3C-SiC, Li_Si, charge q = 0, 2S = 3, n_def = 1×10²⁰ cm⁻³ by PBEsol (partly with r2SCAN force constants) + T-matrix and Boltzmann transport (remark: the same calculation in r2SCAN missed its lab check; leaves out scattering by the defect's spin or reorientation; may not be converged in the phonon mesh; the change in the bonds probably reaches beyond the atoms calculated; from a small supercell, whose images affect the defect strongly) => lattice thermal conductivity at 300 K (free paths limited by boundaries to 20 nm) 27.7 W/(m K), lattice thermal conductivity at 300 K (free paths limited by boundaries to 100 nm) 58.3 W/(m K), lattice thermal conductivity at 300 K (free paths limited by boundaries to 1000 nm) 103 W/(m K)